Task: estimate the HSE06+D3(BJ) result for orthorhombic Sc5Bi3O4S8 (No. 44).
Answer: computed energy band gap 0.56 eV

Task: estimate the HSE12 result for tetragonal NiAuIn4 (101) (No. 123) (7.3 Å thin film).
Answer: computed energy band gap 0.00 eV